Calculated properties

## freestanding Hf₀.₅Zr₀.₅O₂ membrane with (011) faces and 8 cation layers, derived from the polar oIII polymorph (Pca2_1), polar axis c, Hf and Zr in alternate planes, at +1.5% biaxial strain, bare, faces named by its polarization as cut
HSE06 on r2SCAN+rVV10 geometries results
remark: not checked against measurements; the film left that phase as it relaxed, and what it became depends on the search
surface excess energy per unit area, averaged over both sides and referenced to the equally strained crystal: 1.254 J/m^2
energy relative to the unstrained bulk monoclinic (P21/c) phase: 461.1 meV per cation
vacuum level (VL) offset of the +P face with respect to the −P face: 0.01 eV

## freestanding HfO₂ membrane with (011) faces and 8 cation layers, derived from the polar oIII polymorph (Pca2_1), polar c axis, 1×2 supercell, 3 OH⁻ adsorbed on the positive surface and as many H⁺ on the negative surface per 74 Å² cell
r2SCAN on r2SCAN+rVV10 geometries results
remark: not checked against measurements; includes the effect of the field from its faces' net charge; it may have no barrier to the lower form; only metastable
slab energy in excess of the bulk crystal and free H₂O at 0 K, divided by the total area of both surfaces: 1.152 J/m^2
relative energy ΔE taking the bulk m-phase (P21/c) and isolated H₂O at 0 K as zero: 395.5 meV per cation

## a free-standing (010) film of 2 cation layers cut from polar orthorhombic (Pca21) ZrO2, polar axis c, in-plane lattice relaxed, with areas as cut, bare
r2SCAN+rVV10 results
remark: not checked against measurements; the film left that phase as it relaxed, and what it became depends on the search
slab energy in excess of the bulk crystal divided by the total area of both surfaces: 0.979 J/m^2
energy difference E − E_m (m: bulk monoclinic P21/c phase): 853.6 meV per cation
magnitude of the vacuum-level offset between the two faces: 0.00 eV